DFT results

α-In<sub>2</sub>Se<sub>3</sub>-structured Ga<sub>2</sub>S<sub>3</sub> single layer, at +4% biaxial strain, in a form with sixfold metals and the middle anion centred (AbCaB), on the polar form's lattice
functional: HSE06 on r2SCAN+rVV10 geometries
remark: not checked against measurements
energy relative to the polar form: 691.50 meV per 5-atom cell

an α-In2Se3-type monolayer of In2S3, in a form that is polar, but stacked as AbBaC, on the polar form's lattice
functional: DFT (r2SCAN)
remark: not checked against measurements
energy relative to the polar form: 4.51 meV per 5-atom cell

monolayer of In<sub>2</sub>Se<sub>3</sub> based on the α-In<sub>2</sub>Se<sub>3</sub> structure, in a form with sixfold metals and the middle anion moved along a lattice vector, on its own relaxed lattice
functional: DFT (LDA)
remark: not checked against measurements
energy relative to the polar form: -44.20 meV per 5-atom cell

an α-In2Se3-type monolayer of Ga2Se3, at -1% biaxial strain, in a form with sixfold metals and the middle anion centred (AbCaB), on the polar form's lattice
functional: DFT (r2SCAN)
remark: not checked against measurements
energy relative to the polar form: 472.99 meV per 5-atom cell